crystal & functional & remark & result \\
\hline
film of cubic SrZrO$_{3}$(100) on tetragonal MgF$_{2}$(100), lattice match 2 & r2SCAN+rVV10 & - & work of separation W$_{sep}$ 0.949 J/m²; shortest interatomic distance across the interface 1.98 Å; interface dipole (ID) -2.03 eV \\
film of hexagonal Be(0001) on hexagonal Sc$_{2}$O$_{2}$S(0001) & r2SCAN+rVV10 & this method failed a lab check: work of separation & work of separation W$_{sep}$ 0.805 J/m² \\
film of tetragonal SrNb$_{4}$O$_{6}$(001) on hexagonal Mg(0001) & r2SCAN+rVV10 & - & work of separation W$_{sep}$ 0.981 J/m²; shortest interatomic distance across the interface 2.09 Å; contact potential -0.926 eV \\
Fd-3m LaRh2(100) on Pm-3m Sr3BiN(100), fit 2 & r2SCAN+rVV10 & this method failed a lab check: work of separation & work of separation W$_{sep}$ 1.90 J/m² \\
Pm-3m VRh3(100) on Fm-3m HoAs(100) & r2SCAN+rVV10 & - & work of separation W$_{sep}$ 2.80 J/m²; shortest interatomic distance across the interface 2.52 Å; contact potential 1.07 eV \\
film of tetragonal Cu$_{2}$HgSiTe$_{4}$(001) on hexagonal MoTe$_{2}$(0001) & r2SCAN+rVV10 & - & work of separation W$_{sep}$ 0.337 J/m²; shortest interatomic distance across the interface 2.63 Å; interface dipole (ID) 0.347 eV \\
film of orthorhombic CaMnO$_{3}$(001) on β-NaN$_{3}$(01-12) & r2SCAN+rVV10 & - & work of separation W$_{sep}$ 0.833 J/m²; shortest interatomic distance across the interface 2.25 Å; interface dipole (ID) 0.931 eV \\
Nb-terminated Nb$_{2}$AlC(0001) with a W(110) overlayer & r2SCAN+rVV10 & - & work of separation W$_{sep}$ 5.79 J/m²; effective work of adhesion min(W$_{sep}$, 2γ_metal) 5.79 J/m²; Young–Dupré contact angle 61.3 deg; interface distance d$_{int}$ 2.43 Å \\